With r²SCAN+rVV10, we obtain for C16H24Cl2N2O4 (space group #2) a nearest-neighbour H–N distance of 1.04 angstrom, a nearest-neighbour C–H distance of 1.09 angstrom, a nearest-neighbour C–O distance of 1.24 angstrom, a shortest C–C distance of 1.39 angstrom and a nearest-neighbour C–Cl distance of 1.75 angstrom.